- zincblende Si₀.₅Ge₀.₅, Cu-on-Si substitution, an ordered alloy, charge 0, spin 1/2, about Cs symmetry, nucleus: Si with 4 Ge at 2.39 to 2.41 Å, 6.04 Å from the atom with the most spin, mean of 2 alike: r²SCAN on HSE06 geometries (remark: not the lowest state that a search found; not HSE06's ground state; probably depends on the cell's size; a mean over unlike nuclei or directions; sensitive to the k-mesh) net unpaired spin inside the atomic Voronoi polyhedron 0.022 electrons
- ZrCl₄ on hydroxylated bixbyite In₂O₃(111) with 3.4 bridging OH per nm², undissociated, 0.56 molecules/nm²: r²SCAN+rVV10 (remark: at best metastable, as a reacted form is lower in r2SCAN+rVV10; a bond of the surface opens) net charge of the adsorbed species by Bader partitioning -0.16 e, change in vacuum level on adsorption 1.19 eV
- the gas-phase ion-pair formation e⁻ + GaH2(OH2) → GaH2⁻ + H2O⁺ + e⁻: CCSD(T)//ωB97X-D3(BJ) (remark: not checked against measurements) 0 K thermochemical threshold energy 11.72 eV
- F-for-O substitution in amorphous In-Ga oxide with 1 In to every 1 Ga, defect charge +1, fluoride anion with In–F bonds of 2.13 Å, 2.18 Å and 2.31 Å: DFT-r2SCAN (remark: a learned potential made the glass) harmonic frequency of the defect's highest localized mode with the host clamped 408 cm-1, Bader charge q_Bader of that F -0.79 e
- cleavage of chlorine from surface-bound Al(C₂H₅)Cl₂, with Al(C₂H₅)Cl and Cl both staying adsorbed, on RuAl(100) terminated by aluminum: r²SCAN+rVV10//rev-vdW-DF2 (remark: the same calculation in rev-vdW-DF2 missed its lab check) barrier height from the adsorbed reactant to the transition state 0.65 eV, energy of the activated complex relative to the reactant in the gas phase -1.73 eV
- NH₂/NH-terminated β-Si₃N₄(0001) (6.0 NH₂ nm⁻², 6.0 NH nm⁻²), band of the scissor of NH2 bonded to Si (5 modes per cell) at the reacting site before the step N-H* + Hf(NMe2)4 → N-Hf(NMe2)3* + HNMe2, 1.5 nm² supercell: r²SCAN+rVV10 (remark: such values missed their lab check in r2SCAN+rVV10) intensity-weighted mean harmonic frequency 1531 cm-1, harmonic vibrational frequency upon H-to-D isotopic substitution 1147 cm-1
- Pb₂P₃O₁₀ [Cm], r2SCAN-optimized geometry with lattice parameters c < a < b: r²SCAN + spin-orbit coupling ⟨vF⟩ 1.89 ×10⁵ m/s
- gaseous W(tBu)Cl5, name: (tert-butyl)pentachlorotungsten: binary-encounter-Bethe (BEB) theory on Hartree-Fock orbitals with an ωB97M-V threshold (remark: not checked against measurements; Hartree-Fock's electronic state may differ from DFT's) Maxwellian electron-impact ionization rate coefficient at Te = 2 eV 4.5e-16 m³/s, Maxwellian electron-impact ionization rate coefficient at Te = 3 eV 4.4e-15 m³/s, Maxwellian electron-impact ionization rate coefficient at Te = 5 eV 3.3e-14 m³/s, Maxwellian electron-impact ionization rate coefficient at Te = 10 eV 1.9e-13 m³/s
- subsurface P interstitial at the Si-terminated CoSi₂(111) surface, energetically most favourable site 2.58–5.16 Å into the slab, at 2.0 P atoms per square nanometre: rev-vdW-DF2 (remark: metastable, as a structure with a displaced host atom lies over 1 eV lower) wavenumber ν̃ of the lowest of three localised phosphorus vibrations in a static lattice 305 cm-1, P local vibrational mode (LVM) frequency, middle of three, host frozen 318 cm-1, frozen-host frequency of the hardest of the three vibrational modes of the phosphorus atom 345 cm-1
- hydroxylated monoclinic HfO₂(1̄11) bearing 2.3 μ1-OH, 2.3 bridging OH and 2.3 H₂O per nm², etch step *Hf + *OH + HCl(g) → *Hf-Cl + H2O(g) (HCl turning OH into H2O), surface unit cell of 1.31 nm²: HSE06-D3(BJ)//r²SCAN+rVV10 (remark: not checked against measurements; no saddle was found) overall activation barrier including product desorption (maximum energy increase from any state to a subsequent one) 1.06 eV
- Co [P6₃/mmc], cleavage fracture along a (0001) sheet of C_i defects, C areal density 4.78 nm⁻², i.e. 1 per 4 in-plane primitive cells, uncharged cell, interlayer spacing 1.98 Å at the cut: DFT-PBEsol tensile stress across the cleavage plane when rigidly opened by 0.25 Å 33.4 GPa, tensile stress across the cleavage plane when rigidly opened by 0.45 Å 42.0 GPa, tensile stress across the cleavage plane when rigidly opened by 0.53 Å 42.6 GPa, tensile stress across the cleavage plane when rigidly opened by 0.65 Å 41.6 GPa, tensile stress across the cleavage plane when rigidly opened by 0.9 Å 35.1 GPa, tensile stress across the cleavage plane when rigidly opened by 1.4 Å 18.8 GPa
- Cu [Fm3̄m], brittle cleavage along a (111) sheet of Ni solutes occupying Cu lattice sites, 4.52 Ni atoms/nm² (1 per 4 primitive in-plane cells), charge-neutral supercell, cleavage plane between atomic layers 2.06 Å apart, Ni in the crystal prior to cleavage: DFT-r2SCAN net Bader charge of nickel -0.08 e, d_min(Ni-Cu) 2.51 angstrom, sheet-normal dilatation -0.04 angstrom